Computed values

1. rutile (TiO2), cobalt-on-titanium substitution (Co_{Ti}), charge -1, spin 2, about D2h symmetry, nucleus: Ti with 6 O at 1.94 to 1.99 Å, 3.55 Å from the atom with the most spin, mean of 4 alike: DD-PBE0 on HSE06 geometries (remark: not checked against measurements; the ground state is unsure) ⁴⁷Ti QCC -18.8 MHz